DFT results

BiCu3Co4O12 (space group Im-3) by r2SCAN+U+rVV10 → four-phonon contribution to the total scattering rate of heat-carrying phonons at room temperature (BTE, r2SCAN+U) 8.0 %, MFP above which phonons contribute half of κL at room temperature from the Boltzmann transport equation with r²SCAN+U 88.0 nm
KNaMnO2 (space group C2/m), temperature: 300 by r2SCAN+U → four-phonon contribution to the total scattering rate of heat-carrying phonons at room temperature (BTE, r2SCAN+U) 13.3 %, MFP above which phonons contribute half of κL at room temperature from the Boltzmann transport equation with r²SCAN+U 16.2 nm
SrCa3O4 (strontium calcium oxide) (space group C2/m, monoclinic) by r2SCAN+U → four-phonon contribution to the total scattering rate of heat-carrying phonons at room temperature (BTE, r2SCAN+U) 7.1 %
Ni2TiO4 (nickel orthotitanate) (space group Fd-3m, cubic), temperature: 300 by r2SCAN+U → four-phonon contribution to the total scattering rate of heat-carrying phonons at room temperature (BTE, r2SCAN+U) 4.0 %, MFP above which phonons contribute half of κL at room temperature from the Boltzmann transport equation with r²SCAN+U 145.7 nm
Mg3Nb2O8 (magnesium niobium oxide) (space group C2/c, monoclinic) by r2SCAN+U → four-phonon contribution to the total scattering rate of heat-carrying phonons at room temperature (BTE, r2SCAN+U) 6.0 %
Ti2VO4 (titanium vanadium oxide) (space group C2/m, monoclinic), temperature: 300, grain: 50 by r2SCAN+U → four-phonon contribution to the total scattering rate of heat-carrying phonons at room temperature (BTE, r2SCAN+U) 3.4 %, MFP above which phonons contribute half of κL at room temperature from the Boltzmann transport equation with r²SCAN+U 42.1 nm, ratio of polycrystalline (50 nm grains) to single-crystal lattice thermal conductivity at room temperature in r2SCAN+U 52.9 %
MnCr2O8 (manganese chromium oxide) (space group Pnnm, orthorhombic), temperature: 300 by r2SCAN+U → four-phonon contribution to the total scattering rate of heat-carrying phonons at room temperature (BTE, r2SCAN+U) 17.0 %, MFP above which phonons contribute half of κL at room temperature from the Boltzmann transport equation with r²SCAN+U 32.6 nm
VMoO5 (vanadyl molybdate) (space group P4/n, tetragonal) by r2SCAN+U+rVV10 → four-phonon contribution to the total scattering rate of heat-carrying phonons at room temperature (BTE, r2SCAN+U) 8.0 %, MFP above which phonons contribute half of κL at room temperature from the Boltzmann transport equation with r²SCAN+U 26.9 nm
Gd3CuO6 (gadolinium copper oxide) (space group P-1, triclinic), temperature: 300 by r2SCAN+U → four-phonon contribution to the total scattering rate of heat-carrying phonons at room temperature (BTE, r2SCAN+U) 15.1 %, MFP above which phonons contribute half of κL at room temperature from the Boltzmann transport equation with r²SCAN+U 15.6 nm
zincochromite (zinc chromite), temperature: 300, grain: 50 by r2SCAN+U → four-phonon contribution to the total scattering rate of heat-carrying phonons at room temperature (BTE, r2SCAN+U) 5.0 %, MFP above which phonons contribute half of κL at room temperature from the Boltzmann transport equation with r²SCAN+U 249.1 nm, ratio of polycrystalline (50 nm grains) to single-crystal lattice thermal conductivity at room temperature in r2SCAN+U 28.2 %
NaCuO (sodium copper oxide) (space group I4/mmm, tetragonal) by r2SCAN+U → four-phonon contribution to the total scattering rate of heat-carrying phonons at room temperature (BTE, r2SCAN+U) 10.7 %
LiNiVO4 (lithium nickel vanadate) (space group P4_122, tetragonal), temperature: 300 by r2SCAN+U → four-phonon contribution to the total scattering rate of heat-carrying phonons at room temperature (BTE, r2SCAN+U) 4.1 %, MFP above which phonons contribute half of κL at room temperature from the Boltzmann transport equation with r²SCAN+U 27.7 nm
Cu2Mg(PO4)2 (space group P2_1/c, monoclinic), temperature: 300 by r2SCAN+U → four-phonon contribution to the total scattering rate of heat-carrying phonons at room temperature (BTE, r2SCAN+U) 12.0 %, MFP above which phonons contribute half of κL at room temperature from the Boltzmann transport equation with r²SCAN+U 28.3 nm
ScVO3 (scandium vanadium oxide) (space group Ibca, orthorhombic), temperature: 300 by r2SCAN+U → four-phonon contribution to the total scattering rate of heat-carrying phonons at room temperature (BTE, r2SCAN+U) 2.1 %, MFP above which phonons contribute half of κL at room temperature from the Boltzmann transport equation with r²SCAN+U 86.5 nm
TiGe2O6 (space group C2/c, monoclinic) by r2SCAN+U → four-phonon contribution to the total scattering rate of heat-carrying phonons at room temperature (BTE, r2SCAN+U) 34.3 %
MnVO4 (manganese vanadium oxide) (space group Pnma, orthorhombic), temperature: 300 by r2SCAN+U → four-phonon contribution to the total scattering rate of heat-carrying phonons at room temperature (BTE, r2SCAN+U) 5.1 %, MFP above which phonons contribute half of κL at room temperature from the Boltzmann transport equation with r²SCAN+U 19.0 nm
CaCo2O4 (calcium cobalt oxide) (space group I4_1/a, tetragonal) by r2SCAN+U+rVV10 → four-phonon contribution to the total scattering rate of heat-carrying phonons at room temperature (BTE, r2SCAN+U) 4.8 %, MFP above which phonons contribute half of κL at room temperature from the Boltzmann transport equation with r²SCAN+U 21.3 nm, increase in lattice thermal conductivity on full isotopic purification at room temperature (dispersion-corrected r2SCAN+U) 0.22 %
ilmenite-type CuVO3 (space group R-3, rhombohedral) by r2SCAN+U → four-phonon contribution to the total scattering rate of heat-carrying phonons at room temperature (BTE, r2SCAN+U) 20.0 %, r2SCAN+U isotope effect P = κ_pure/κ_nat − 1 on the lattice thermal conductivity at room temperature 0.15 %
delafossite copper gallium oxide by r2SCAN+U → four-phonon contribution to the total scattering rate of heat-carrying phonons at room temperature (BTE, r2SCAN+U) 14.5 %
MgMo2O4 (magnesium molybdenum oxide) (space group Fd-3m, cubic) by r2SCAN+U+rVV10 → four-phonon contribution to the total scattering rate of heat-carrying phonons at room temperature (BTE, r2SCAN+U) 22.0 %, MFP above which phonons contribute half of κL at room temperature from the Boltzmann transport equation with r²SCAN+U 144.0 nm
MoI3 (molybdenum triiodide) (space group P6_3/mcm, hexagonal) by r2SCAN+U+rVV10 → four-phonon contribution to the total scattering rate of heat-carrying phonons at room temperature (BTE, r2SCAN+U) 22.2 %, MFP above which phonons contribute half of κL at room temperature from the Boltzmann transport equation with r²SCAN+U 21.0 nm
Fe5(PO4)4 (space group P-1, triclinic), temperature: 300 by r2SCAN+U → four-phonon contribution to the total scattering rate of heat-carrying phonons at room temperature (BTE, r2SCAN+U) 9.9 %, MFP above which phonons contribute half of κL at room temperature from the Boltzmann transport equation with r²SCAN+U 23.6 nm
A-site-ordered perovskite calcium copper titanate by r2SCAN+U → four-phonon contribution to the total scattering rate of heat-carrying phonons at room temperature (BTE, r2SCAN+U) 7.3 %
Al2VO5 (aluminum vanadium oxide) (space group C2/c, monoclinic), temperature: 300 by r2SCAN+U → four-phonon contribution to the total scattering rate of heat-carrying phonons at room temperature (BTE, r2SCAN+U) 4.1 %, MFP above which phonons contribute half of κL at room temperature from the Boltzmann transport equation with r²SCAN+U 44.1 nm
MgV2O4 (magnesium vanadium oxide) (space group I4_1/a, tetragonal), temperature: 300 by r2SCAN+U → four-phonon contribution to the total scattering rate of heat-carrying phonons at room temperature (BTE, r2SCAN+U) 3.0 %, MFP above which phonons contribute half of κL at room temperature from the Boltzmann transport equation with r²SCAN+U 134.9 nm
VB2O4 (space group C2/c, monoclinic) by r2SCAN+U+rVV10 → four-phonon contribution to the total scattering rate of heat-carrying phonons at room temperature (BTE, r2SCAN+U) 2.0 %, MFP above which phonons contribute half of κL at room temperature from the Boltzmann transport equation with r²SCAN+U 88.2 nm, κL(50 nm grains)/κL(bulk) at room temperature in r2SCAN+U+vdW 39.7 %
NiAsO3 (space group P21/c), temperature: 300 by r2SCAN+U → four-phonon contribution to the total scattering rate of heat-carrying phonons at room temperature (BTE, r2SCAN+U) 16.2 %, MFP above which phonons contribute half of κL at room temperature from the Boltzmann transport equation with r²SCAN+U 3.6 nm
CaCu2O4 (calcium copper oxide) (space group I4_1/a, tetragonal) by r2SCAN+U → four-phonon contribution to the total scattering rate of heat-carrying phonons at room temperature (BTE, r2SCAN+U) 3.5 %
MnZrO3 (manganese zirconium oxide) (space group R-3, rhombohedral), temperature: 300 by r2SCAN+U → four-phonon contribution to the total scattering rate of heat-carrying phonons at room temperature (BTE, r2SCAN+U) 8.0 %, MFP above which phonons contribute half of κL at room temperature from the Boltzmann transport equation with r²SCAN+U 54.0 nm
LaMoO3 (space group Pnma), temperature: 300 by r2SCAN+U → four-phonon contribution to the total scattering rate of heat-carrying phonons at room temperature (BTE, r2SCAN+U) 7.9 %, MFP above which phonons contribute half of κL at room temperature from the Boltzmann transport equation with r²SCAN+U 40.0 nm
MgMn2Ga2O8 (magnesium manganese gallium oxide) (space group Imm2, orthorhombic), temperature: 300 by r2SCAN+U → four-phonon contribution to the total scattering rate of heat-carrying phonons at room temperature (BTE, r2SCAN+U) 2.4 %, MFP above which phonons contribute half of κL at room temperature from the Boltzmann transport equation with r²SCAN+U 123.4 nm
KNiIO6 (potassium nickel(IV) periodate) (space group P312, trigonal) by r2SCAN+U → four-phonon contribution to the total scattering rate of heat-carrying phonons at room temperature (BTE, r2SCAN+U) 10.5 %, ratio of polycrystalline (50 nm grains) to single-crystal lattice thermal conductivity at room temperature in r2SCAN+U 60.7 %